## otherwise Cl-covered Ge(001)-2×1, reaction Cl* + H* → HCl(g) (recombinative desorption) at the two atoms of one dimer (Ge-Cl and Ge-H), 2.56 nm² cell
rev-vdW-DF2//r2SCAN+rVV10 results
remark: not checked against measurements
reaction energy to the separated products: 1.53 eV
surface reaction energy excluding product desorption: 1.10 eV
ΔE_des of the gaseous product: 0.43 eV

## the reaction Co(tmeda)Cl2* + SiI3* → Co(tmeda)Cl* + SiClI3* on Co/Si-terminated CoSi(100), tmeda: tetramethylethylenediamine
r2SCAN+rVV10//rev-vdW-DF2 results
remark: this method puts whole depositions too far uphill; the energy of spin polarization is rev-vdW-DF2's; an adsorbate has partly split; the slab's lower magnetic state isn't used
reaction energy E_rxn, non-interacting separate adsorbates: 0.45 eV

## elementary step CH3CHCHC(CH3)O* → CH3CCHC(CH3)O* + H* at the Al/Sc-terminated (111) surface of Al3Sc
optB88-vdW//rev-vdW-DF2 results
remark: not checked against measurements
reaction energy E_rxn, non-interacting separate adsorbates: -0.18 eV

## bare W(110) surface, reaction MoCl5 → MoCl4* + Cl* at a full inhibitor layer of C6H6 (bound by C6H6 → C6H5* + ½ H2; 2.7 per nm²), lateral cell area: 1.48 nm²
r2SCAN+rVV10 results
remark: not checked against measurements; the inhibitors move aside, over an unknown barrier
reaction energy with the products still adsorbed, referenced to the separated reactants: -2.17 eV

## the reaction Ta(NH)F2* → Ta(NH)F* + F* on N-terminated ε-TaN(10-11)
RPBE//rev-vdW-DF2 results
remark: this method puts whole depositions too far uphill
reaction energy E_rxn, non-interacting separate adsorbates: -0.37 eV

## otherwise H-terminated Si(001)-(2×1) with rebonded SB steps, reaction GaCl3(g) → GaCl2* + Cl* (dissociative adsorption) at two neighbouring rebonded atoms at a step's foot (bare Si and bare Si), 4.73 nm² slab cell
ωB97M-V//r2SCAN+rVV10 results
remark: not checked against measurements
reaction energy relative to the separated reactants: -3.44 eV

## reaction Al(N(CH3)2)(CH3)2* → Al(CH3)2* + N(CH3)2* on Mo(111)
optB88-vdW//rev-vdW-DF2 results
remark: this method puts whole depositions too far uphill
reaction energy E_rxn, non-interacting separate adsorbates: 0.21 eV

## surface reaction Al(CH3)2_ads → Al(CH3)_ads + CH3_ads on Al3Ta(110), Al termination
rev-vdW-DF2 results
remark: this method puts whole depositions too far uphill
reaction energy E_rxn, non-interacting separate adsorbates: 0.30 eV

## reaction Ti(CH3CH(CH3)O)3(NH2)* → Ti(CH3CH(CH3)O)2(NH2)* + CH3CH(CH3)O* on N/Ti-terminated TiN(100)
rev-vdW-DF2 results
remark: this method puts whole depositions too far uphill
reaction energy E_rxn, non-interacting separate adsorbates: 1.36 eV

## elementary step CH3O* + * → HCHO* + H* on Pt(111)
r2SCAN+rVV10//rev-vdW-DF2 results
remark: not checked against measurements
reaction energy E_rxn, non-interacting separate adsorbates: -0.46 eV

## RuI* → Ru* + I* on Ru(0001)
optB88-vdW//rev-vdW-DF2 results
remark: this method puts whole depositions too far uphill; a pose with a barely broken bond is lower
reaction energy E_rxn, non-interacting separate adsorbates: -0.49 eV

## elementary step CH3C(O)CHC(O)CH2O* + * → CH3C(O)CHC(CH2)O* + O* on Cu(111)
RPBE//rev-vdW-DF2 results
remark: not checked against measurements
reaction energy E_rxn, non-interacting separate adsorbates: 0.33 eV

## amorphous La2Si2O7 network, reaction La-O + H2O → La-OH + H-O of one molecule with one La-O bond, single 2.75 Å bond chosen for low ETS, 8 O around the attacked La, 1 Si and 2 La around the leaving O, whose other bonds make 92° and 98° with this one
rev-vdW-DF2 on r2SCAN+rVV10 geometries results
remark: the same calculation in r2SCAN+rVV10 missed its lab check on reaction energies; a learned potential made the glass; other bonds change too; the search is unsure in glasses with a metal; the attacked bond doesn't fully break; the product is barely a minimum
energy of the product minus that of the free molecule plus the empty glass: -0.61 eV

## the reaction Ir(Cp)* → Ir(cyclo[CCHCHCHCH])* + H* on Ir(111)
optB88-vdW//rev-vdW-DF2 results
remark: this method puts whole depositions too far uphill
reaction energy E_rxn, non-interacting separate adsorbates: 0.75 eV

## β2(2×4) reconstruction of otherwise bare GaAs(001), reaction Cl* + H* → HCl(g) (recombinative desorption) at a threefold atom at the trench's edge and the dimer atom that it bears (Ga-Cl and As-H), 2.55 nm² slab cell
HSE06-D3(BJ)//r2SCAN+rVV10 results
remark: not checked against measurements
reaction energy to the separated products: 1.49 eV
surface reaction energy excluding product desorption: 1.12 eV
ΔE_des of the gaseous product: 0.37 eV

## the reaction CF* → C* + F* on Rh(111)
RPBE//rev-vdW-DF2 results
remark: not checked against measurements
reaction energy E_rxn, non-interacting separate adsorbates: 0.61 eV

## amorphous SiO2 with 4.1 OH per nm², reaction O-H* + SiH(NMe2)3 → O-SiH(NMe2)2* + HNMe2 (SiH(NMe2)3 = tris(dimethylamino)silane) at a full inhibitor layer of (dimethylamino)trimethylsilane (bound by SiMe3(NMe2) + H* → SiC3H9* + C2H7N; 2.8 per nm²), 1.45 nm² cell
optB88-vdW//r2SCAN+rVV10 results
remark: not checked against measurements; one patch of a glass that a learned potential made; the by-product is still bonded; the slab has a lower form
energy of the byproduct-bound intermediate relative to the separated reactants: 1.19 eV

## amorphous HfO2 surface with an OH density of 6.7 nm⁻², reaction OH* + SiMe3(NHSiMe3) → hmds* + H2O (SiMe3(NHSiMe3) = hexamethyldisilazane), lateral cell area: 1.19 nm²
HSE06-D3(BJ)//r2SCAN+rVV10 results
remark: not checked against measurements; one patch of a glass that a learned potential made
reaction energy with the products still adsorbed, referenced to the separated reactants: -0.39 eV
ΔE_rxn (separated reactants → separated products): 0.53 eV
energy of the separated products relative to the separated reactants, with surface annealing: 0.22 eV
gaseous product desorption energy: 0.92 eV

## reaction Ni(cyclo[CCHCHCHCH])* → Ni* + cyclo[CCHCHCHCH]* on Ni-terminated δ-Ni2Si(100) (axes b < a < c)
optB88-vdW//rev-vdW-DF2 results
remark: this method puts whole depositions too far uphill
reaction energy E_rxn, non-interacting separate adsorbates: 0.34 eV

## SiHF* → SiF* + H* on the Si-terminated Mo3Si(110) surface
rev-vdW-DF2 results
remark: not checked against measurements
reaction energy E_rxn, non-interacting separate adsorbates: 0.25 eV

## decomposition of adsorbed CH2NC to adsorbed CH2 and adsorbed CN on Ni/Si-terminated NiSi(111)
r2SCAN+rVV10//rev-vdW-DF2 results
remark: not checked against measurements
reaction energy E_rxn, non-interacting separate adsorbates: -0.13 eV

## a-Si3N4 with 4.3 NH2/nm² and 4.3 NH/nm², reaction N-H* + MoOF4 → N-MoOF3* + HF at a full inhibitor layer of acetic acid (bound by AcOH + NH2* → C2H3O2* + NH3; 4.3 per nm²), lateral cell area: 1.16 nm²
rev-vdW-DF2//r2SCAN+rVV10 results
remark: not checked against measurements; its edge-sharing tetrahedra may be unusually reactive; one patch of a glass that a learned potential made; the slab has a lower form
reaction energy with the products still adsorbed, referenced to the separated reactants: -0.48 eV
ΔE_rxn (separated reactants → separated products): 0.05 eV

## the reaction CH2CHCHC* → CHCHCHC* + H* on Si-terminated CoSi2(111)
RPBE//rev-vdW-DF2 results
remark: not checked against measurements
reaction energy E_rxn, non-interacting separate adsorbates: 0.01 eV

## CH2NH2* → CH2NH* + H* on the Si-terminated TaSi2(10-12) surface
rev-vdW-DF2 results
remark: not checked against measurements; the surface itself rearranges
reaction energy E_rxn, non-interacting separate adsorbates: -0.06 eV